First-principles data

## shorted FeCAP made of (001)-oriented Pca21 HfO2 and W(110) electrodes, 8 cation planes thick, bcc W strained to fit the film, abrupt single-domain model, polarization counted from cubic fluorite, with 1 O added for each outermost cation at its top interface, polarized away from the top interface
RPBE on r²SCAN+rVV10 geometries results
remark: not checked against measurements
top-contact Schottky barrier for electrons minus that of the stoichiometric contact: 0.21 eV

## RuAl(110)/FE-Hf0.5Zr0.5O2(001) (Pca2_1)/RuAl(110) junction at zero bias (short circuit), 8 cation planes thick, ordered alloy, CsCl-type RuAl strained to fit the film, abrupt single-domain model, polarization counted from cubic fluorite, with 1/2 O removed and 1/2 F added for each outermost cation at its top interface, polarized away from the top interface
LDA on r²SCAN+rVV10 geometries results
remark: not checked against measurements
top-contact Schottky barrier for electrons minus that of the stoichiometric contact: -0.10 eV

## wurtzite-phase Al0.67Sc0.33N (0001) layer between two grounded Ti-terminated TiN (111) contacts, 8 cation planes thick, ordered alloy with zigzag chains of the rarer cation, rock-salt TiN strained to fit the film, single domain, with Si in place of all the outermost cations at its top interface, polarized away from the top interface
TASK on r²SCAN+rVV10 geometries results
remark: not checked against measurements; the electrode is strained by up to 5.6%; an interface reacted; carriers spilled into the film in r2SCAN+rVV10, so barriers and fields reflect a pinned band edge, not the interface
top-contact Schottky barrier for electrons minus that of the stoichiometric contact: -1.31 eV

## shorted FeCAP made of (001)-oriented Pca21 Hf0.5Zr0.5O2 and W(110) electrodes, 8 cation planes thick, ordered alloy, bcc W strained to fit the film, abrupt single-domain model, polarization counted from cubic fluorite, with Hf in place of all the outermost cations at its top interface, polarized toward the top interface
RPBE on r²SCAN+rVV10 geometries results
remark: not checked against measurements
top-contact Schottky barrier for electrons minus that of the stoichiometric contact: -0.06 eV

## a shorted capacitor of polar (Pca21) Hf0.5Zr0.5O2 (111) between Pt(111) electrodes, 6 cation planes thick, ordered alloy, fcc Pt strained to fit the film, abrupt single-domain model, polarization counted from cubic fluorite, with Nb in place of all the outermost cations and 1/2 O added for each outermost cation at its top interface, polarized away from the top interface
PBEsol on r²SCAN+rVV10 geometries results
remark: not checked against measurements; an electrode reconstructed; an electrode reconstructed in the reference capacitor
top-contact Schottky barrier for electrons minus that of the stoichiometric contact: -0.36 eV

## shorted FeCAP made of (001)-oriented Pca21 Hf0.5Zr0.5O2 and Mo(110) electrodes, 8 cation planes thick, ordered alloy, bcc Mo strained to fit the film, abrupt single-domain model, polarization counted from cubic fluorite, with Mo in place of all the outermost cations and 1 O added for each outermost cation at its top interface, polarized toward the top interface
LDA on r²SCAN+rVV10 geometries results
remark: not checked against measurements
top-contact Schottky barrier for electrons minus that of the stoichiometric contact: 0.74 eV